Relaxed structures from a DFT study of S on Sb's site in GaSb (F-43m)

They can include metastable forms and reference structures, such as a clean host or a free molecule. Learned potentials proposed many of the starting structures, and made any amorphous part.

A periodic cell (Ga128SSb127, charge +1), relaxed in HSE06:
256
Lattice="-12.2812 12.2812 12.2812 12.2812 -12.2812 12.2812 12.2812 12.2812 -12.2812" pbc="T T T"
Sb 10.745 10.749 -10.745
Ga 9.21 15.349 -9.21
Sb 10.742 7.68 -7.672
Sb 7.673 10.746 -7.674
Sb 10.738 13.815 -7.668
Ga 9.209 6.142 -6.14
Ga 6.14 9.211 -6.139
Ga 12.282 9.212 -6.14
Ga 9.198 12.28 -6.129
Ga 6.14 15.35 -6.143
Sb 4.604 4.607 -4.603
Sb 10.742 4.609 -4.601
Sb 7.673 7.677 -4.604
Sb 13.816 7.657 -4.624
Sb 10.744 10.746 -4.603
Sb 7.656 13.816 -4.587
Sb 4.608 16.89 -4.61
Ga 9.209 3.068 -3.069
Ga 15.35 3.069 -3.064
Ga 6.14 6.142 -3.07
Ga 12.282 6.141 -3.069
Ga 9.209 9.211 -3.071
Ga 15.352 9.199 -3.082
Ga 3.077 9.236 -3.045
Ga 6.115 12.274 -3.045
Sb 10.744 1.536 -1.533
Sb 16.887 1.534 -1.532
Sb 1.534 4.602 -1.536
Sb 7.673 4.607 -1.536
Sb 13.815 4.606 -1.533
Sb 4.6 7.677 -1.531
Sb 10.744 7.678 -1.536
Sb 16.886 7.674 -1.537
Sb 13.817 10.738 -1.543
Sb 1.512 10.779 -1.502
Sb 7.674 10.75 -1.531
Sb 4.572 13.839 -1.502
Sb 1.558 16.854 -1.502
Ga 3.073 0.002 -0.003
Ga 9.209 -0.001 0.002
Ga 15.354 -0.004 0.002
Ga 21.491 0.001 -0.001
Ga 6.14 3.068 -0.002
Ga 12.277 3.073 0.002
Ga 18.422 3.071 0.002
Ga 3.069 6.134 0.001
Ga 15.352 6.141 0.001
Ga 9.198 6.152 -0.002
Ga 6.115 9.236 -0.007
Ga 12.282 9.21 -0.002
Ga 9.216 12.282 0.001
Ga 6.155 15.353 -0.002
Ga 3.072 18.436 -0.001
Ga 0.001 21.498 0.001
Ga 3.009 12.343 0.062
Ga 0.061 15.29 0.062
Sb 4.606 -1.532 1.535
Sb 1.535 1.535 1.535
Sb 7.675 1.535 1.535
Sb 13.815 1.535 1.535
Sb 19.956 1.535 1.535
Sb -1.536 4.602 1.535
Sb 4.606 4.602 1.536
Sb 10.737 4.613 1.533
Sb 16.894 4.613 1.536
Sb 1.535 7.671 1.535
Sb 7.656 7.695 1.535
Sb 13.815 7.676 1.535
Sb 10.748 10.745 1.536
Sb -1.503 10.779 1.512
S 1.535 13.816 1.536
Sb 7.68 13.816 1.536
Sb 4.572 16.854 1.513
Sb 1.535 19.962 1.536
Sb 4.572 10.779 1.558
Sb -1.502 16.853 1.559
Ga 0.06 12.341 3.01
Ga 3.01 15.29 3.01
Ga 3.07 -3.064 3.07
Ga 15.352 -3.071 3.068
Ga 21.491 -3.069 3.069
Ga -0.004 0.002 3.074
Ga 6.141 0.002 3.072
Ga 12.277 -0.003 3.068
Ga 18.421 -0.002 3.068
Ga 3.073 3.068 3.074
Ga 9.21 3.072 3.068
Ga 15.354 3.073 3.067
Ga 0 6.134 3.07
Ga 6.141 6.139 3.069
Ga 12.279 6.141 3.068
Ga -3.046 9.236 3.078
Ga 3.072 9.196 3.073
Ga 9.212 9.21 3.069
Ga 15.349 9.21 3.071
Ga 6.155 12.279 3.073
Ga -0.002 18.436 3.073
Ga 6.115 18.397 3.078
Sb 10.744 -4.607 4.606
Sb 16.885 -4.603 4.607
Sb 1.534 -1.532 4.607
Sb 7.673 -1.536 4.606
Sb 13.815 -1.536 4.602
Sb 4.613 1.537 4.614
Sb 10.745 1.535 4.602
Sb 16.887 1.536 4.602
Sb -4.604 4.607 4.605
Sb 1.535 4.602 4.606
Sb 7.677 4.605 4.607
Sb 13.816 4.606 4.602
Sb -1.531 7.677 4.601
Sb 4.609 7.671 4.609
Sb 10.746 7.673 4.607
Sb 7.68 10.742 4.609
Sb 13.814 10.738 4.613
Sb 1.558 10.779 4.573
Sb -1.503 13.839 4.573
Sb 4.573 13.793 4.573
Sb -4.611 16.89 4.609
Sb 1.512 16.854 4.573
Sb 7.674 16.882 4.602
Sb 4.601 19.956 4.602
Ga 9.209 -6.14 6.141
Ga 6.14 -3.071 6.141
Ga 12.282 -3.071 6.139
Ga 3.071 0.002 6.142
Ga 9.21 0.002 6.139
Ga 15.35 0.001 6.134
Ga -0.002 3.069 6.141
Ga 12.281 3.07 6.134
Ga -3.071 6.142 6.14
Ga 3.068 6.139 6.141
Ga 9.21 6.14 6.142
Ga 15.349 6.141 6.139
Ga -6.14 9.21 6.14
Ga -0.008 9.236 6.116
Ga 6.142 9.209 6.142
Ga -3.046 12.274 6.115
Ga 9.212 12.282 6.142
Ga -6.143 15.35 6.141
Ga 6.115 15.358 6.116
Ga 3.077 18.397 6.116
Ga 15.352 -6.129 6.152
Ga 6.152 3.072 6.153
Ga 12.28 9.199 6.152
Ga 3.072 12.279 6.156
Ga -0.002 15.353 6.156
Sb 10.744 -7.676 7.674
Sb 7.674 -4.606 7.675
Sb 13.816 -4.586 7.695
Sb 4.605 -1.536 7.674
Sb 10.742 -1.538 7.672
Sb 16.881 -1.53 7.677
Sb 1.534 1.535 7.676
Sb 7.695 1.536 7.695
Sb 13.816 1.535 7.671
Sb -1.536 4.607 7.673
Sb 4.606 4.605 7.678
Sb 10.75 4.601 7.677
Sb -4.605 7.677 7.674
Sb 1.534 7.695 7.657
Sb 7.677 7.674 7.678
Sb 13.816 7.656 7.695
Sb -7.675 10.746 7.673
Sb 4.608 10.742 7.68
Sb 10.746 10.744 7.678
Sb -1.532 10.75 7.674
Sb -4.587 13.816 7.656
Sb 1.535 13.816 7.681
Sb 7.657 13.816 7.657
Sb 4.601 16.882 7.675
Ga 6.14 -6.14 9.21
Ga 12.282 -6.142 9.211
Ga 9.21 -3.071 9.21
Ga 0.001 -0.001 9.21
Ga 6.139 0.002 9.211
Ga 12.279 -0.002 9.197
Ga -3.07 3.069 9.21
Ga 3.068 3.072 9.21
Ga 9.236 3.078 9.237
Ga 15.353 3.072 9.196
Ga -6.14 6.141 9.21
Ga 6.141 6.14 9.211
Ga 12.274 6.115 9.236
Ga -0.002 6.152 9.199
Ga -3.071 9.211 9.209
Ga 3.068 9.21 9.212
Ga 9.211 9.209 9.211
Ga -6.13 12.28 9.199
Ga 0 12.281 9.217
Ga 6.141 12.282 9.213
Ga -9.21 15.349 9.21
Ga 9.199 15.352 9.2
Sb 7.673 -7.676 10.745
Sb 10.742 -4.609 10.743
Sb 7.671 -1.538 10.743
Sb -1.533 1.536 10.745
Sb 4.602 1.535 10.745
Sb -4.602 4.609 10.743
Sb 1.533 4.613 10.738
Sb -7.673 7.68 10.743
Sb -1.536 7.678 10.744
Sb 4.606 7.673 10.746
Sb -10.746 10.748 10.745
Sb -4.604 10.746 10.744
Sb 1.535 10.745 10.749
Sb 7.678 10.744 10.746
Sb -7.669 13.815 10.738
Sb 10.738 13.817 10.739
Sb 10.779 1.513 10.78
Sb 7.677 4.601 10.751
Sb 10.75 7.674 10.751
Ga 12.278 -9.214 12.278
Ga 9.21 -6.142 12.283
Ga 6.139 -3.071 12.283
Ga 12.279 -3.085 12.279
Ga 3.067 -0.003 12.278
Ga 9.196 -0.002 12.279
Ga 0.001 3.074 12.278
Ga 6.133 3.07 12.282
Ga -3.07 6.141 12.283
Ga 3.067 6.141 12.28
Ga 9.236 6.115 12.275
Ga -6.141 9.212 12.283
Ga -0.003 9.21 12.283
Ga 6.152 9.199 12.28
Sb 7.694 -4.586 13.816
Sb 4.602 -1.536 13.815
Sb 1.534 1.535 13.816
Sb 7.67 1.535 13.817
Sb -1.533 4.606 13.816
Sb 4.601 4.606 13.817
Sb -4.625 7.657 13.817
Sb 1.534 7.676 13.816
Sb 7.694 7.656 13.816
Sb -1.544 10.738 13.818
Sb 4.612 10.738 13.815
Ga 6.138 6.141 15.35
Ga 6.152 -6.129 15.352
Ga 0.002 -0.004 15.355
Ga 6.133 0.001 15.351
Ga -3.064 3.07 15.351
Ga 3.067 3.074 15.355
Ga 9.195 3.072 15.354
Ga 0.001 6.141 15.353
Ga -3.083 9.199 15.353
Sb 4.606 -4.604 16.886
Sb 7.676 -1.531 16.882
Sb -1.533 1.534 16.888
Sb 4.601 1.536 16.887
Sb 1.536 4.613 16.894
Ga 3.068 -0.002 18.422
Ga 0.001 3.071 18.423
Sb 1.535 1.535 19.957
Ga 3.068 -3.069 21.492
Ga -0.002 0.001 21.492

A periodic cell (Ga128SSb127, charge +1), relaxed in DD-r2SCAN (6.5% exact exchange):
256
Lattice="-12.2437 12.2437 12.2437 12.2437 -12.2437 12.2437 12.2437 12.2437 -12.2437" pbc="T T T"
Sb 10.712 10.716 -10.712
Ga 9.182 9.184 -9.184
Ga 9.182 15.303 -9.182
Sb 7.65 10.714 -7.651
Sb 10.709 7.657 -7.648
Sb 10.705 13.773 -7.644
Ga 9.181 6.123 -6.121
Ga 6.121 9.183 -6.121
Ga 12.245 9.185 -6.121
Ga 9.17 12.243 -6.11
Ga 6.122 15.303 -6.124
Sb 4.591 4.593 -4.589
Sb 10.709 4.595 -4.587
Sb 13.774 7.633 -4.61
Sb 7.65 7.654 -4.59
Sb 10.711 10.714 -4.589
Sb 7.632 13.774 -4.572
Sb 4.594 16.838 -4.596
Ga 9.181 3.059 -3.06
Ga 15.304 3.06 -3.055
Ga 6.121 6.123 -3.061
Ga 12.244 6.122 -3.06
Ga 9.18 9.183 -3.061
Ga 15.305 9.171 -3.072
Ga 3.068 9.208 -3.036
Ga 6.096 12.237 -3.036
Sb 10.711 1.531 -1.528
Sb 16.836 1.53 -1.528
Sb 1.53 4.588 -1.531
Sb 7.649 4.593 -1.531
Sb 13.773 4.592 -1.528
Sb 4.587 7.654 -1.526
Sb 10.711 7.654 -1.531
Sb 16.835 7.65 -1.532
Sb 1.508 10.747 -1.497
Sb 7.65 10.718 -1.526
Sb 13.775 10.706 -1.538
Sb 4.558 13.797 -1.497
Sb 1.553 16.802 -1.497
Ga 3.064 0.002 -0.003
Ga 9.181 -0.001 0.002
Ga 15.307 -0.004 0.002
Ga 21.426 0.002 -0.001
Ga 6.122 3.059 -0.001
Ga 12.239 3.064 0.002
Ga 18.366 3.062 0.001
Ga 3.06 6.115 0.001
Ga 9.17 6.133 -0.002
Ga 15.305 6.122 0.001
Ga 6.096 9.208 -0.007
Ga 12.245 9.182 -0.002
Ga 9.188 12.244 0.001
Ga 6.136 15.307 -0.001
Ga 3.063 18.38 -0.001
Ga 0.001 21.433 0.001
Ga 3 12.305 0.062
Ga 0.061 15.244 0.062
Sb 4.592 -1.527 1.531
Sb 1.53 1.53 1.531
Sb 7.652 1.53 1.531
Sb 13.773 1.53 1.53
Sb 19.896 1.53 1.53
Sb -1.532 4.588 1.53
Sb 4.592 4.589 1.531
Sb 10.705 4.599 1.529
Sb 16.842 4.599 1.531
Sb 1.53 7.647 1.531
Sb 7.633 7.671 1.53
Sb 13.773 7.652 1.53
Sb -1.498 10.746 1.508
Sb 10.715 10.712 1.531
S 1.531 13.774 1.532
Sb 7.657 13.774 1.531
Sb 4.558 16.802 1.509
Sb 1.53 19.901 1.532
Sb 4.558 10.746 1.554
Sb -1.498 16.802 1.554
Ga 0.06 12.304 3.001
Ga 3 15.244 3.001
Ga 3.06 -3.054 3.061
Ga 15.305 -3.061 3.059
Ga -0.004 0.003 3.065
Ga 6.122 0.002 3.063
Ga 12.24 -0.003 3.058
Ga 18.365 -0.001 3.059
Ga 3.064 3.059 3.065
Ga 9.182 3.062 3.059
Ga 15.307 3.064 3.058
Ga 0 6.115 3.06
Ga 6.122 6.12 3.06
Ga 12.242 6.122 3.059
Ga -3.036 9.208 3.068
Ga 3.063 9.168 3.063
Ga 9.184 9.182 3.059
Ga 15.302 9.182 3.062
Ga 6.137 12.241 3.064
Ga 6.097 18.341 3.069
Ga -0.002 18.38 3.064
Sb 10.711 -4.593 4.592
Sb 16.834 -4.589 4.593
Sb 1.529 -1.527 4.593
Sb 7.65 -1.531 4.592
Sb 13.773 -1.531 4.589
Sb 4.599 1.532 4.6
Sb 10.712 1.53 4.589
Sb 16.835 1.531 4.588
Sb -4.59 4.593 4.591
Sb 1.531 4.589 4.593
Sb 7.654 4.591 4.593
Sb 13.774 4.592 4.588
Sb 4.595 7.648 4.595
Sb 10.713 7.65 4.593
Sb -1.526 7.653 4.587
Sb 1.553 10.746 4.559
Sb 7.657 10.709 4.595
Sb 13.772 10.705 4.599
Sb -1.498 13.797 4.559
Sb 4.559 13.751 4.559
Sb -4.596 16.838 4.595
Sb 1.507 16.802 4.559
Sb 7.651 16.831 4.588
Sb 4.587 19.895 4.588
Ga 9.181 -6.122 6.123
Ga 15.305 -6.11 6.134
Ga 6.122 -3.062 6.123
Ga 12.245 -3.061 6.121
Ga 3.062 0.002 6.123
Ga 9.182 0.002 6.121
Ga 15.303 0.001 6.116
Ga -0.002 3.059 6.123
Ga 6.133 3.062 6.134
Ga 12.244 3.06 6.116
Ga -3.062 6.123 6.122
Ga 3.059 6.12 6.123
Ga 9.183 6.122 6.124
Ga 15.302 6.122 6.12
Ga -6.121 9.182 6.122
Ga -0.008 9.208 6.097
Ga 6.123 9.181 6.124
Ga 12.242 9.17 6.134
Ga -3.037 12.236 6.097
Ga 3.063 12.241 6.137
Ga 9.184 12.245 6.123
Ga -6.124 15.303 6.122
Ga -0.003 15.306 6.137
Ga 6.097 15.311 6.098
Ga 3.068 18.341 6.098
Sb 10.71 -1.533 7.649
Sb 13.774 1.531 7.648
Sb 1.529 7.671 7.634
Sb -4.573 13.773 7.633
Sb 7.633 13.774 7.634
Sb 10.712 -7.652 7.651
Sb 7.651 -4.592 7.652
Sb 13.774 -4.572 7.672
Sb 4.591 -1.531 7.651
Sb 16.83 -1.526 7.654
Sb 1.53 1.531 7.653
Sb 7.671 1.531 7.672
Sb -1.531 4.593 7.65
Sb 4.593 4.592 7.655
Sb 10.718 4.587 7.654
Sb 13.774 7.633 7.672
Sb -4.591 7.653 7.651
Sb 7.654 7.651 7.654
Sb -7.652 10.713 7.65
Sb -1.527 10.717 7.651
Sb 4.595 10.709 7.657
Sb 10.713 10.711 7.655
Sb 1.53 13.774 7.657
Sb 4.587 16.831 7.651
Ga 6.122 -6.122 9.182
Ga 12.245 -6.123 9.182
Ga 9.182 -3.062 9.182
Ga 0.001 -0.001 9.182
Ga 6.12 0.002 9.183
Ga 12.242 -0.002 9.169
Ga -3.06 3.06 9.182
Ga 3.058 3.063 9.183
Ga 9.208 3.068 9.209
Ga 15.306 3.063 9.169
Ga -6.122 6.123 9.182
Ga -0.002 6.134 9.171
Ga 6.123 6.122 9.183
Ga 12.236 6.097 9.208
Ga -9.185 9.184 9.183
Ga -3.062 9.183 9.181
Ga 3.059 9.182 9.185
Ga 9.183 9.181 9.183
Ga -6.111 12.242 9.171
Ga 0 12.244 9.189
Ga 6.122 12.245 9.185
Ga -9.182 15.303 9.182
Ga 9.171 15.306 9.171
Sb 7.65 -7.652 10.712
Sb 10.71 -4.595 10.71
Sb 7.648 -1.533 10.711
Sb -1.529 1.531 10.713
Sb 4.588 1.53 10.713
Sb 10.746 1.508 10.747
Sb -4.588 4.595 10.71
Sb 1.528 4.599 10.706
Sb 7.653 4.587 10.719
Sb -7.65 7.656 10.711
Sb -1.532 7.655 10.712
Sb 4.592 7.65 10.714
Sb 10.718 7.651 10.719
Sb -10.713 10.716 10.713
Sb -4.59 10.713 10.712
Sb 1.53 10.712 10.716
Sb 7.654 10.711 10.714
Sb -7.645 13.773 10.705
Sb 10.705 13.775 10.706
Ga 12.24 -9.186 12.241
Ga 9.182 -6.123 12.245
Ga 6.12 -3.061 12.245
Ga 12.242 -3.076 12.242
Ga 3.057 -0.003 12.241
Ga 9.168 -0.002 12.242
Ga 0.001 3.065 12.241
Ga 6.115 3.061 12.245
Ga -3.06 6.123 12.246
Ga 3.058 6.123 12.243
Ga 9.208 6.097 12.237
Ga -6.122 9.184 12.246
Ga -0.002 9.182 12.246
Ga 6.133 9.171 12.243
Sb 7.671 -4.572 13.774
Sb 4.588 -1.531 13.773
Sb 1.529 1.531 13.774
Sb 7.647 1.531 13.775
Sb -1.528 4.593 13.774
Sb 4.588 4.593 13.775
Sb -4.611 7.633 13.775
Sb 7.671 7.633 13.774
Sb 1.53 7.653 13.774
Sb -1.539 10.706 13.776
Sb 4.599 10.705 13.773
Ga 6.133 -6.11 15.305
Ga 0.002 -0.004 15.308
Ga 6.114 0 15.304
Ga -3.055 3.06 15.305
Ga 3.057 3.064 15.308
Ga 9.167 3.063 15.307
Ga 0.001 6.123 15.307
Ga 6.12 6.123 15.303
Ga -3.073 9.171 15.306
Sb 4.592 -4.59 16.835
Sb 7.653 -1.526 16.83
Sb -1.528 1.53 16.836
Sb 4.587 1.531 16.836
Sb 1.531 4.599 16.843
Ga 3.058 -0.002 18.366
Ga 0.001 3.062 18.366
Sb 1.53 1.53 19.896
Ga -0.002 0.001 21.426

A periodic cell (Ga128SSb127, charge +1), relaxed in r2SCAN:
256
Lattice="-12.2643 12.2643 12.2643 12.2643 -12.2643 12.2643 12.2643 12.2643 -12.2643" pbc="T T T"
Sb 10.73 10.734 -10.731
Ga 9.197 9.2 -9.2
Ga 9.197 15.329 -9.197
Sb 10.727 7.67 -7.662
Sb 7.663 10.731 -7.664
Sb 10.723 13.796 -7.657
Ga 9.197 6.133 -6.131
Ga 6.132 9.198 -6.131
Ga 12.265 9.2 -6.131
Ga 9.186 12.263 -6.12
Ga 6.132 15.329 -6.133
Sb 4.599 4.601 -4.597
Sb 10.727 4.603 -4.594
Sb 13.797 7.646 -4.618
Sb 7.663 7.667 -4.598
Sb 10.729 10.731 -4.597
Sb 7.645 13.797 -4.579
Sb 4.602 16.867 -4.603
Ga 3.067 3.064 -3.066
Ga 9.197 3.065 -3.064
Ga 15.329 3.065 -3.06
Ga 6.132 6.133 -3.066
Ga 12.265 6.133 -3.064
Ga 9.196 9.198 -3.066
Ga 15.331 9.186 -3.078
Ga 3.073 9.224 -3.04
Ga 6.106 12.257 -3.04
Sb 10.73 1.534 -1.53
Sb 16.864 1.533 -1.53
Sb 1.532 4.596 -1.534
Sb 7.663 4.601 -1.533
Sb 13.796 4.6 -1.53
Sb 19.927 4.599 -1.534
Sb 4.594 7.666 -1.528
Sb 10.729 7.667 -1.533
Sb 16.863 7.663 -1.534
Sb 7.664 10.736 -1.528
Sb 13.798 10.723 -1.541
Sb 1.51 10.765 -1.499
Sb 4.565 13.82 -1.499
Sb 1.555 16.83 -1.499
Ga 3.069 0.003 -0.003
Ga 9.197 -0.001 0.002
Ga 15.333 -0.003 0.003
Ga 21.462 0.002 -0.001
Ga 6.132 3.064 -0.001
Ga 12.26 3.07 0.003
Ga 18.397 3.068 0.002
Ga 3.065 6.126 0.001
Ga 9.186 6.144 -0.001
Ga 15.331 6.133 0.002
Ga 6.106 9.224 -0.007
Ga 12.266 9.198 -0.001
Ga 9.204 12.265 0.001
Ga 6.146 15.333 -0.002
Ga 3.068 18.411 -0.002
Ga 0 21.469 0.001
Ga 3.003 12.327 0.063
Ga 0.062 15.268 0.063
Sb 4.599 -1.53 1.533
Sb 1.533 1.533 1.533
Sb 7.665 1.533 1.533
Sb 13.797 1.533 1.533
Sb 19.929 1.533 1.533
Sb -1.534 4.596 1.533
Sb 4.599 4.596 1.534
Sb 10.723 4.607 1.532
Sb 16.871 4.607 1.535
Sb 1.533 7.66 1.533
Sb 7.645 7.685 1.533
Sb 13.797 7.665 1.533
Sb 10.734 10.73 1.534
Sb -1.501 10.764 1.511
S 1.532 13.797 1.534
Sb 7.67 13.797 1.533
Sb 4.565 16.83 1.511
Sb 1.533 19.935 1.533
Sb 4.565 10.765 1.556
Sb -1.5 16.83 1.556
Ga 0.061 12.326 3.005
Ga 3.004 15.268 3.005
Ga 3.065 -3.06 3.066
Ga 15.331 -3.067 3.064
Ga -0.004 0.003 3.07
Ga 6.132 0.002 3.068
Ga 12.26 -0.003 3.064
Ga 18.397 -0.001 3.064
Ga 3.069 3.064 3.07
Ga 9.197 3.067 3.064
Ga 15.333 3.07 3.064
Ga 0 6.126 3.066
Ga 6.132 6.131 3.065
Ga 12.262 6.133 3.064
Ga -3.041 9.224 3.074
Ga 3.068 9.184 3.069
Ga 9.199 9.198 3.065
Ga 15.328 9.198 3.068
Ga 6.146 12.262 3.069
Ga -0.003 18.411 3.069
Ga 6.106 18.371 3.074
Sb 10.729 -4.601 4.599
Sb 16.863 -4.597 4.601
Sb 1.532 -1.53 4.6
Sb 7.663 -1.534 4.599
Sb 13.796 -1.534 4.596
Sb 4.607 1.534 4.607
Sb 10.73 1.533 4.596
Sb 16.864 1.534 4.596
Sb -4.598 4.6 4.599
Sb 1.533 4.596 4.6
Sb 7.667 4.599 4.601
Sb 13.797 4.6 4.596
Sb -1.529 7.666 4.595
Sb 4.602 7.661 4.603
Sb 10.731 7.663 4.601
Sb 7.669 10.728 4.603
Sb 13.795 10.723 4.607
Sb 1.555 10.764 4.567
Sb -1.501 13.82 4.566
Sb 4.566 13.775 4.566
Sb 1.51 16.83 4.566
Sb -4.604 16.867 4.603
Sb 7.664 16.859 4.595
Sb 4.594 19.929 4.595
Ga 9.197 -6.132 6.133
Ga 15.331 -6.12 6.144
Ga 6.132 -3.067 6.133
Ga 12.265 -3.067 6.131
Ga 3.067 0.002 6.133
Ga 9.197 0.002 6.131
Ga 15.329 0.001 6.126
Ga -0.002 3.064 6.133
Ga 6.144 3.067 6.144
Ga 12.264 3.065 6.126
Ga -3.067 6.133 6.133
Ga 3.064 6.131 6.133
Ga 9.198 6.132 6.134
Ga 15.328 6.133 6.131
Ga -6.131 9.198 6.133
Ga -0.008 9.224 6.107
Ga 6.133 9.197 6.134
Ga 12.262 9.186 6.144
Ga -3.041 12.257 6.107
Ga 3.068 12.262 6.147
Ga 9.199 12.266 6.133
Ga -6.134 15.329 6.133
Ga -0.003 15.333 6.147
Ga 6.106 15.338 6.107
Ga 3.073 18.371 6.107
Sb 1.532 7.685 7.646
Sb -4.58 13.797 7.646
Sb 7.645 13.798 7.646
Sb 10.729 -7.665 7.663
Sb 7.663 -4.6 7.664
Sb 13.797 -4.58 7.685
Sb 4.599 -1.534 7.663
Sb 10.727 -1.536 7.661
Sb 16.859 -1.529 7.667
Sb 1.533 1.533 7.665
Sb 7.684 1.533 7.685
Sb 13.797 1.533 7.661
Sb -1.534 4.6 7.663
Sb 4.6 4.599 7.668
Sb 10.735 4.595 7.667
Sb 13.797 7.646 7.685
Sb -4.598 7.666 7.664
Sb 7.666 7.664 7.667
Sb -7.664 10.731 7.663
Sb -1.529 10.736 7.665
Sb 4.602 10.728 7.67
Sb 10.731 10.73 7.668
Sb 1.533 13.797 7.67
Sb 4.594 16.859 7.664
Ga 6.132 -6.132 9.197
Ga 12.265 -6.134 9.198
Ga 9.197 -3.067 9.197
Ga 0.001 -0.001 9.198
Ga 6.13 0.002 9.198
Ga 12.262 -0.002 9.184
Ga -3.065 3.064 9.198
Ga 3.064 3.067 9.198
Ga 9.223 3.073 9.224
Ga 15.332 3.068 9.184
Ga -6.132 6.133 9.197
Ga -0.002 6.144 9.187
Ga 6.133 6.132 9.198
Ga 12.256 6.106 9.224
Ga -9.2 9.2 9.198
Ga -3.067 9.198 9.197
Ga 3.064 9.198 9.2
Ga 9.198 9.197 9.198
Ga -6.121 12.263 9.187
Ga 0 12.265 9.205
Ga 6.132 12.266 9.2
Ga 9.186 15.332 9.187
Sb 10.727 -4.604 10.728
Sb 7.66 -1.536 10.728
Sb -1.531 1.534 10.731
Sb 4.596 1.533 10.731
Sb -4.595 4.603 10.728
Sb 1.531 4.607 10.724
Sb 7.666 4.595 10.736
Sb -7.662 7.67 10.728
Sb -1.533 7.667 10.73
Sb 4.6 7.663 10.732
Sb 10.735 7.664 10.736
Sb -10.731 10.734 10.731
Sb -4.598 10.731 10.73
Sb 1.533 10.73 10.735
Sb 7.667 10.73 10.732
Sb -7.658 13.796 10.724
Sb 10.723 13.799 10.724
Sb 10.764 1.51 10.765
Ga 12.26 -9.201 12.261
Ga 9.197 -6.134 12.266
Ga 6.13 -3.067 12.266
Ga 12.262 -3.081 12.262
Ga 3.063 -0.003 12.261
Ga 9.183 -0.002 12.262
Ga 0.002 3.07 12.261
Ga 6.125 3.065 12.265
Ga -3.065 6.133 12.266
Ga 3.064 6.133 12.263
Ga 9.223 6.107 12.257
Ga -6.132 9.2 12.266
Ga -0.002 9.198 12.266
Ga 6.144 9.186 12.263
Sb 7.684 -4.58 13.798
Sb 4.596 -1.534 13.797
Sb 1.533 1.533 13.798
Sb 7.66 1.533 13.798
Sb -1.531 4.6 13.797
Sb 4.596 4.6 13.798
Sb -4.619 7.646 13.798
Sb 7.684 7.646 13.797
Sb 1.533 7.665 13.798
Sb -1.542 10.723 13.799
Sb 4.607 10.723 13.796
Ga 6.144 -6.12 15.332
Ga 0.002 -0.003 15.334
Ga 6.125 0.001 15.33
Ga -3.06 3.065 15.33
Ga 3.063 3.07 15.334
Ga 9.183 3.068 15.333
Ga 0.001 6.133 15.332
Ga 6.13 6.133 15.329
Ga -3.079 9.186 15.332
Sb 4.6 -4.597 16.864
Sb 7.666 -1.529 16.859
Sb -1.531 1.533 16.865
Sb 4.596 1.534 16.865
Sb 1.534 4.607 16.872
Ga 3.064 -0.001 18.397
Ga 0.001 3.068 18.397
Sb 1.533 1.533 19.93
Ga -0.002 0.002 21.462
